{"compound": "amorphous HfO2 with 6.7 F per nm²", "system": "surface Hf atom (bonded to 3 O and 3 F, and to F of the adsorbate; 2.7 Å below the adsorbate-free surface's top heavy atom) beside intact adsorbed XeF2, coverage 0.84 per nm²", "method": "HSE06 ΔSCF on r2SCAN+rVV10 geometries", "remark": "its lab check passed, but had no case like this; one small patch, and a learned potential made the glass; the surface is metastable, as it has a lower form; at best metastable, as a reacted form is lower; less sure for a transition metal in a compound", "Hf 4f7/2 core-level shift with respect to the substrate line [eV]": 0.87}